Computed values

boron monoarsenide (space group F-43m, No. 216), He interstitial at the (111) CTB, rotation twin, charge state 0, relative to the most stable bulk site by r2SCAN (VASP) (remark: not checked against measurements) -> site energy (0.1 Å from the fault's middle towards the anion face, beside 3 B and 3 As) -0.426 eV, site energy (2.4 Å from the fault's middle towards the cation face, beside 4 B) 0.015 eV, site energy (5.2 Å from the fault's middle towards the cation face, beside 4 B) 0.000 eV, site energy (5.9 Å from the fault's middle towards the cation face, beside 4 As) 0.283 eV, site energy (8.0 Å from the fault's middle towards the anion face, beside 4 As) 0.282 eV